Calculated properties

crystal  space group  system  method  result  expt.
triclinic Ac₂FeMnO₆  P1̄  transition: Curie  r²SCAN+U fit to orders, Monte Carlo  Curie temperature by the fit to orders 447 K  -
Sc2Ti3Te4  C2/m  -  PBEsol  density 6.04 g/cm³; states at Fermi level 0.81 per eV per atom  -
cubic Cl₆Cs₂KY  Fm3̄m  -  HSE06  calculated least direct gap 6.44 eV; density 2.81 g/cm³; energy above competing phases 11 meV/atom  -
MgHfO3  R3c  -  PBEsol, harmonic  lowest optical phonon at Γ (negative if imaginary) by PBEsol 155 cm⁻¹; highest phonon at Γ without the LO shift by PBEsol 749 cm⁻¹; lowest phonon among the waves that double the cell (negative if imaginary) by PBEsol 93 cm⁻¹; most imaginary phonon (negative, or 0 if there is none) by PBEsol 0 cm⁻¹; top of the phonon spectrum by PBEsol 749 cm⁻¹; mean phonon frequency by PBEsol 358 cm⁻¹  -
orthorhombic Ge₂Mn₂Rh  Pmma  -  a learned potential, on a structure that the potential relaxed and DFT didn't  volume by a learned potential, on a structure that it relaxed and DFT didn't 15.05 Å³ per atom; formation energy by a learned potential, on a structure that it relaxed and DFT didn't -0.263 eV per atom; energy above rivals by a learned potential, on a structure that it relaxed and DFT didn't 90 meV per atom  -
hexagonal NaSbSe₂  P6₃/mmc  -  r²SCAN+rVV10  formation energy -0.70 eV per atom  -
cubic NaSbSr  F4̄3m  -  r²SCAN+rVV10  volume 36.6 Å³ per atom  -
orthorhombic AgLi₄Mn₂Sb₃  Imm2  -  r2SCAN  volume 20.7 Å³ per atom  -
tetragonal AgO₄Ra₂  I4/mmm  -  r2SCAN  share of O p in the states at the Fermi level 71 %  -
tetragonal AlNaO₂  I4̄2d  -  r2SCAN  density 2.81 g/cm³; cohesive energy 5.39 eV/atom  AlNaO2 (β, Pna21): density = 2.693 g/cm³
tetragonal Cs₅GdO₄  I4̄  -  PBE  magnetic moment 0.70 μB per atom  -
chalcopyrite CuGaTe₂  I4̄2d  -  HSEsol  magnetic moment 0.00 μB per atom  -